Calculated properties

I-adsorbed Au(100) (θ = 11.9 I/nm², initially adsorbate-free surface), reaction 1/2 I2(g) → I(surface), 1.34 nm² cell by RPBE//r²SCAN+rVV10 (remark: r2SCAN+rVV10 missed its lab check; a lower structure may exist; a rebuilt layer, which a real surface needn't reach) => cumulative average reaction energy up to this coverage, starting from zero -0.33 eV, mean reaction energy between 8.9 nm⁻² and this coverage -0.28 eV
interstitial O atom in the vicinity of the a-HfO2/a-SiO2 interface, 2.1 Å into the amorphous HfO2 from interface 2, bonded to 1 Hf + 1 Si at charge 0, bonded to 2 Hf + 1 Si at charge -2 by HSE06 (remark: one site in one model; the defect moves or rebonds away from this site; its depth differs with its charge; this method missed its lab check) => effective electron correlation energy, U_eff, of the defect in charge state -1 -0.52 eV
near-interface C vacancy, SiO2 on the polar faces of 4H SiC, model no. 3, 0.7 Å into the 4H-SiC from interface 2, the C face, (000-1), of 4H-SiC against SiO2, at a site bonded to 4 Si by HISS (remark: one site in one model; the defect moves or rebonds away from this site; includes a wider rearrangement of the stack; not converged with the cell's size; the same calculation in HSE06 missed its lab check) => effective electron correlation energy, U_eff, of the defect in charge state +1 -3.65 eV
diamond-cubic Ge [Fd-3m], interstitial F next to interstitial O, at the measured lattice, charge -1, Cs symmetry by RPBE (remark: the cell may be too small) => mean O–Ge distance over 2 neighbors of the defect O atom in a 64-site cell with one k-point 1.803 Å, minimum F-Ge bond distance at the defect in the 64-site cell with one k-point 2.337 Å
HfO4Zr [Pc], F_O–Sc_Hf, polar orthorhombic phase, Hf and Zr in alternate (001) planes, charge 0, on the O site with 2 Hf at 2.04 to 2.13 Å and 1 Zr at 2.17 Å, atom: Hf with 6 O at 2.02 to 2.23 Å and 1 F at 2.25 Å, 2.3 Å from the defect by PBEsol ΔSCF on r²SCAN geometries (remark: such values missed their lab check, which had only other elements; the frozen core may make Hf's shifts 10 to 20% too large) => Hf 4f XPS chemical shift relative to the defect-free host 0.18 eV
Ir(CH2CHCH2)(CO)3* → Ir(CH2CHCH)(CO)3* + H* on Ir(111) precovered with 3.1 CH2CHCH2/nm², 1.61 nm² cell by r²SCAN+rVV10//rev-vdW-DF2 (remark: the same calculation in rev-vdW-DF2 missed its lab check on clean surfaces' barriers; a bond is so stretched that an adsorbate may be little more than its pieces; a ligand is bound by another atom than usual; the barrier may be far too high, as the path may not begin at the reactant's lowest pose) => activation barrier relative to the adsorbed reactant 0.73 eV
the reaction Ni(dmap)2* → Ni(CH3N(CH3)CHCH(CH3)O)(dmap)* + H* on Ni/Si-terminated NiSi(111) precovered with 3.9 I per nm², 1.54 nm² cell, dmap: 1-dimethylamino-2-propoxide by harmonic transition-state theory on optB88-vdW//rev-vdW-DF2 (remark: the same calculation in rev-vdW-DF2 missed its lab check on clean surfaces' barriers; the barrier may be far too high, as the path may not begin at the reactant's lowest pose; the layer rearranges into a higher form than its reference, and a lower one may exist; any barrier to entering the layer is left out; may be too fast, as any rise to the separated fragments isn't counted) => log10 of the reactive sticking coefficient at 300 °C, neglecting site blocking by the layer 0.0
a-InGaZnO4, Zn atom (bonded to 4 O; 3.91 Å from the defect) at interstitial H (charge -1; as H on metal; nearest metals In at 1.8 Å, In at 2.2 Å, Zn at 2.4 Å, Ga at 3.1 Å and Ga at 3.3 Å) by r²SCAN (remark: not checked against measurements; a learned potential made the glass; usually not the lowest form at this charge; includes a lasting rearrangement of the glass; without the cell's charged background, about 0.2 eV higher per unit of positive charge; with the core hole its sign may differ) => Zn 1s XPS binding energy shift (initial-state approximation) referenced to the mean of all Zn sites in the defect-free film -0.15 eV, initial-state Zn 1s core-level binding energy shift relative to the same atom in the defect-free structure 0.01 eV